First-principles data

According to r²SCAN, Al2PdHf2 (P4/mbm, #127) has an average atomic basin volume of hafnium from Bader analysis of 16.6 Å^3, an average atomic basin volume of palladium from Bader analysis of 28.3 Å^3 and an average atomic basin volume of aluminum from Bader analysis of 14.0 Å^3.